DFT results

orthorhombic ordered Hf0.5Ti0.5Si2 (010) (space group Amm2, #38) (t_film = 5.4 Å) was studied in DFT (PBE), where its E_vac − E_F equals 4.49 eV.
beta-NiAl was studied in PET-OMat-S (machine-learned potential), where its K_0 equals 158 GPa. Experimentally, NiAl (Pm-3m) has a bulk modulus of 166 GPa.
Within PBE+D3(BJ), a sheet of WMoS4 (space group Cm) (2 layers) (remark: doubtful) is found to have an ionization energy of 5.37 eV.
monoclinic WP2 (100) (t_film = 7.4 Å) was studied in optB88-vdW (remark: doubtful: it includes the strain energy of another functional's geometry), where its surface energy σ equals 1.73 J/m2.